compound; case; theory; density of states within about 0.4 eV of the Fermi level [states/eV per atom]
NiAs-type TiS; Au on the Ti site (Au_Ti), 1/18 substitution; mBEEF; 0.657